First-principles data

r2SCAN run on CdHfSb (P4/nmm, tetragonal), same cell size and shape as ZnHfSb (remark: without LO-TO splitting) finished: highest Γ-point phonon frequency = 208 cm⁻¹
r2SCAN run on SrSc2ZrO6 (P-3m1, trigonal) (remark: without LO-TO splitting) finished: highest Γ-point phonon frequency = 809 cm⁻¹